Task: estimate the DFT (r2SCAN) result for BaO₇Rb₂Ta₂ [I4/mmm].
Answer: shortest Ta–O bond length 1.84 angstrom, shortest Ba–O bond length 2.84 angstrom and shortest Rb–O bond length 2.88 angstrom

Task: estimate the r2SCAN+rVV10 result for Br₆FrK₅ [C2/m].
Answer: m*_DOS (electrons) 0.38 m0, effective conduction band density of states (300 K) 5.8e+18 cm⁻³, energy separation between the two lowest conduction bands 1.76 eV, effective mass of holes 4.8 m0, hole DOS effective mass 5.3 m0 and effective valence band density of states (300 K) 3e+20 cm⁻³

Task: estimate the DFT (r2SCAN) result for Ga₂GeLa₂ [Cmcm].
Answer: density of electronic states at εF 0.39 per eV per atom

Q: What does DFT (r2SCAN) give for Nb₅Ti₅V₂ [C2/m]?
A: The net spin moment is 0.00 μB per atom.

Q: What does r2SCAN+rVV10 give for TaOF3 [Cmcm]?
A: The average Ta Bader charge is 3.21 e, the average O Bader charge is -1.13 e and the average F Bader charge is -0.69 e.

Task: estimate the r2SCAN+rVV10 result for SrMgBi2 [I4/mmm].
Answer: mean Bader atomic volume of strontium 21.5 Å^3, mean Bader atomic volume of magnesium 7.9 Å^3 and mean Bader atomic volume of bismuth 48.4 Å^3

Task: estimate the DFT (r2SCAN) result for N₅Ti₈ [P4̄m2].
Answer: modulus of rigidity 105 GPa, elastic modulus 271 GPa, Poisson's ratio 0.29, D_calc 5.02 g/cc, bulk modulus −V(∂P/∂V) 219 GPa and elastic anisotropy index Aᵁ 0.43

Q: What does DFT (r2SCAN) give for Sc6AsP5 [C2/m]?
A: The L* (CIELAB colour) is 70, the CIELAB a* is 0.00, the CIE b* is 2 and the C* (CIELAB color) is 2.